Calculated properties

## substitutional OH on the S site in freestanding single-layer 1T-ZrS₂
HSE06 results
remark: depends on the cell's size; not checked against measurements
formation energy when neutral (from O2 gas, H2 gas and α-S): -1.55 eV

## hydroxylated monoclinic HfO2(-111), with 2.3 terminal OH and 2.3 bridging OH per nm², band of the bend of OH bonded to two Hf (the highest in wavenumber of 4 such; one mode per cell) at the reacting site before the step (O)2HfCl2* + H2O → (O)2HfCl(OH)* + HCl (earlier: HfCl4 binds at O-H and loses Cl as HCl, then the grafted group loses Cl as HCl to another O-H), 1.3 nm² cell
PBEsol results
remark: not checked against measurements
surface-normal component of the infrared intensity per cell: 0.6 km/mol

## a-SiO₂ (4.1 OH/nm²), Al atom (bonded to H and 2 C, and to O of the surface) of intact adsorbed AlHMe2, surface concentration Γ = 0.69 nm⁻²
r2SCAN+rVV10 results
remark: one small patch, and a learned potential made the glass; the surface is metastable, as it has a lower form; at best metastable, as a reacted form is lower
Al–H bond length: 1.65 angstrom
length of the shortest aluminum–carbon bond: 1.95 angstrom
maximum Al–C bond length: 1.96 angstrom
adsorbate–surface Al–O bond length: 1.97 angstrom
perpendicular height above the outermost heavy atom of the adsorbate-free substrate: 1.6 angstrom

## reaction Zr(CH3)* → Zr(CH2)* + H* on Si-terminated ZrSi2(021) (axes c < a < b)
optB88-vdW//rev-vdW-DF2 results
remark: this method puts whole depositions too far uphill
energy change of the surface reaction, each species adsorbed on its own: -0.01 eV

## gas-phase reaction Zr(CF3)(NMe2)3 → Zr(CF3)(NMe2)2 + NMe2
CCSD(T)//PBE0-D3(BJ) results
remark: not checked against measurements; a species has a lower, rearranged form
bond strength as the dissociation enthalpy at T = 298 K: 391.2 kJ mol⁻¹

## dissociation of adsorbed CH₂CHCHCH₂O into adsorbed CH₂CHCHCH₂ and O on Ru(0001)
RPBE//rev-vdW-DF2 results
activation energy from the adsorbed reactant: 0.70 eV

## gaseous GeHI2, name: diiodogermyl radical
ωB97M-V//ωB97X-D3(BJ) results
weight of I-centered 5p orbitals in the relaxed anion's excess-electron orbital: 41 %
weight of Ge-centered 4p orbitals in the relaxed anion's excess-electron orbital: 31 %
weight of Ge-centered 4s orbitals in the relaxed anion's excess-electron orbital: 18 %
weight of H-centered 1s orbitals in the relaxed anion's excess-electron orbital: 8 %
RMS radius of the excess-electron orbital in the relaxed anion: 2.3 angstrom

## a free-standing (001) film of 6 cation layers cut from polar orthorhombic (Pca21) Hf0.5Zr0.5O2, polar axis c, Hf and Zr in alternate planes, 1×2 cell, with 2 × (OH⁻ added on the positive face and H⁺ added on the negative face), doped with 1 Ti for Hf per 53 Å² cell, dopants in the outermost cation layer at the polarization's positive face
r2SCAN on r2SCAN+rVV10 geometries results
remark: the same calculation in r2SCAN+rVV10 missed its lab check
dopant segregation energy from the center of the film (negative when segregation is favored): -0.893 eV per Ti

## β-Si₃N₄(0001) surface with 6.0 NH₂ and 6.0 NH groups per nm², Al atom (bonded to 3 C, and to N of the surface) of intact adsorbed AlEt3, surface concentration Γ = 0.67 nm⁻²
r2SCAN+rVV10 results
length of the shortest aluminum–carbon bond: 1.99 angstrom
maximum Al–C bond length: 2.00 angstrom
adsorbate–surface Al–N bond length: 2.03 angstrom
perpendicular height above the outermost heavy atom of the adsorbate-free substrate: 2.0 angstrom

## a-InGaZnO (In:Ga:Zn = 3:1:1) with one O atom replaced by N, site: O, original coordination: 3 In (2.06, 2.06, 2.17 Å), Fermi level: CBM, reference states: ½N₂ and ½O₂
HSE06 results
remark: a learned potential made the glass; not checked against measurements, and a related check on crystals missed; a single hole may be bound too weakly; one site in one model
formation energy at charge 0: 4.26 eV

## amorphous In-Ga-Zn-O (In:Ga:Zn = 1:1:2), O atom (bonded to 1 Ga and 3 Zn at 1.82 to 2.22 Å), pristine, quenched model 4
LAK on r2SCAN geometries results
remark: such values missed their lab check; a learned potential made the glass
nuclear quadrupole coupling constant C_Q of ¹⁷O: -2.45 MHz

## polar Pca2₁ HfO₂ containing Mg on 3.12% of cation sites together with compensating O-site vacancies on 1.56% of O sites, (001) layer under equibiaxial strain of -1%, one Hf₃₁MgO₆₃ special quasi-random cell, domain-wall-free switching through Pbcm with oxygen displaced across the cation layers
LDA results
remark: the same calculation in r2SCAN+rVV10 missed its lab check; real films switch at far lower fields
Ec (intrinsic, max. path slope, forward): 20.3 MV/cm
Ec,int from the path's maximum slope, backward direction: 20.4 MV/cm

## Ruddlesden–Popper (RP) compound Ca₂ZrO₄, Pbca (No. 61), (001) film strained biaxially by 0%
PBEsol results
remark: not checked against measurements
strain energy relative to the unstrained cell: 10.0 meV per formula unit
mean in-plane stress σ∥ (tension positive): 0.0 GPa

## Hf₀.₅Zr₀.₅O₂ with the monoclinic P21/c structure, Cd acceptors on 3.12% of the cation sublattice, O-site vacancies (1.56%) providing charge compensation, relaxed lattice parameters and positions (zero stress), one Zr₁₆Hf₁₅CdO₆₃ SQS, no configurational averaging
r2SCAN results
remark: not checked against measurements
pseudocubic short-axis length: 5.144 angstrom
intermediate axis length of the pseudocubic unit cell: 5.204 angstrom
pseudocubic long-axis length: 5.323 angstrom

## InN, Hᵢ, charge state +1, free-carrier scattering neglected, defect concentration 1 × 10²⁰ cm⁻³, directionally averaged
r2SCAN + T-matrix and Boltzmann transport results
remark: this method missed its lab check on dopants that give free carriers; the defect's scattering is probably a little low; rough, as an atom is too loosely held to be harmonic
LTC at 300 K with the defect modelled as massless and altering only the interatomic force constants: 64.0 W m-1 K-1

## alpha-TeO₂, Cr(Te)
HSE06 results
minimum Cr–O interatomic distance in charge state +2: 1.54 angstrom
displacement of Cr from the lattice site in charge state +2: 0.44 angstrom
minimum Cr–O interatomic distance in charge state +1: 1.62 angstrom
displacement of Cr from the lattice site in charge state +1: 0.39 angstrom
minimum Cr–O interatomic distance in charge state 0: 1.65 angstrom
displacement of Cr from the lattice site in charge state 0: 0.36 angstrom

## GaAs (F-43m), ordered alloy with Ge on 1 of 8 Ga sites, neutral Ga7GeAs8 cell of symmetry F-43m, in tension along [111], other stresses relaxed
PBEsol results
true axial stress σt under 15% tensile strain: 11.3 GPa
true axial stress σt under 17.5% tensile strain: 11.7 GPa
true axial stress σt under 20% tensile strain: 11.3 GPa

## amorphous WO3 with 4.1 OH per nm² (a model of tungsten's native oxide), reaction MoCl5 → MoCl4* + Cl* at a full inhibitor layer of butanethiol (bound by BuSH + OH* → C4H9S* + H2O; 4.1 per nm²), less one molecule per cell,, 1.46 nm² cell
HSE06-D3(BJ)//r2SCAN+rVV10 results
remark: not checked against measurements; a product has no bond to the surface, and might desorb; one patch of a glass that a learned potential made
ΔE_rxn (separated reactants → adsorbed products): -1.74 eV

## O-covered Mo(110) (0.50 ML, threefold sites, 2×1), C atom (bonded to H and 2 C; one of 4 alike) of intact adsorbed benzotriazole, surface concentration Γ = 0.89 nm⁻²
r2SCAN ΔSCF on r2SCAN+rVV10 geometries results
remark: not checked against measurements
core-level C 1s binding-energy shift (relative to C bonded to H and 2 C in gaseous benzotriazole, 1.38 and 1.40 Å from its heavy neighbours, after adding the adsorbate-free surface's work function): -1.23 eV
initial-state part of the C 1s shift (relative to C bonded to H and 2 C in gaseous benzotriazole, 1.38 and 1.40 Å from its heavy neighbours, after adding the adsorbate-free surface's work function): 1.29 eV
final-state (screening) part of the C 1s shift (relative to C bonded to H and 2 C in gaseous benzotriazole, 1.38 and 1.40 Å from its heavy neighbours, after adding the adsorbate-free surface's work function): -2.52 eV

## Ag (Fm-3m), one oxygen atom captured by a single vacancy, vacancy creation plus O insertion from an O₂ gas reservoir, O–Ag coordination number 4
r2SCAN results
remark: not checked against measurements
dissolution energy neglecting zero-point vibrations: 0.47 eV
zero-point-corrected energy of solution ΔE_sol: 0.46 eV

## 4H-SiC, B(Si)–F(C), 4H polytype, charge 0, Cs symmetry, local vibrational mode: the 2nd highest of 2, mainly a stretch of Si-F, in a phonon gap
r2SCAN results
remark: its lab check passed, but had no case like this
isotope shift of the harmonic wavenumber (¹³C in place of ¹²C at a nearby C): -12.7 cm-1

## baddeleyite (ZrO₂), Cl(O)–Oᵢ, most stable configuration of each charge state
HSE06 results
remark: not checked against measurements
relaxation volume in charge state +1 with the Fermi level at the valence band maximum: 6.6 Å³
relaxation volume in charge state +1 with the Fermi level at the conduction band minimum: 6.0 Å³
sensitivity of the defect formation energy to biaxial tensile strain in the (001) plane, charge state +1, electron chemical potential at the VBM: -237 meV/%
strain sensitivity of the charged-state formation energy at the VBM, q = +1, uniaxial tensile stress along [100], signed per unit tensile strain: 12 meV/%

## amorphous InGaZnO4 (cooled at 270 K/ps), Ga atom (bonded to 4 O; 3.72 Å from the defect) at an O vacancy (charge +2; the missing O was bonded to 2 In and 2 Zn; nearest metals In at 2.4 Å, Zn at 2.4 Å, In at 2.4 Å, Zn at 2.5 Å and Zn at 3.2 Å)
r2SCAN results
remark: not checked against measurements; a learned potential made the glass; without the cell's charged background, about 0.2 eV higher per unit of positive charge; with the core hole its sign may differ
Ga 1s binding energy shift in the initial-state approximation, relative to the Ga mean in the pristine film: -0.05 eV
Ga 1s binding energy shift in the initial-state approximation, relative to the same atom without the defect: 0.16 eV

## CuAl2 (I4/mcm), free-standing 0.99 nm thick (110) film, 9 atomic layers, both faces Al-terminated and cut 1.35 Å above the next Al layer, with 4.9 N atoms/nm² adsorbed in an ordered layer on the top face, 300 K, current along [1-1-1]
r2SCAN results
remark: not checked against measurements
ballistic conductance normalised to width: 6.89 G₀/nm
ballistic conductance normalised to cross-sectional area: 0.540 ×10¹⁵ S/m²
per-area ballistic conductance ratio (G/A)/(G/A)_bulk: 0.565
(σ/τ)/(σ/τ)_bulk at equal constant τ: 0.327
ballistic conductance normalized to the clean-film value in the same crystallographic direction: 0.577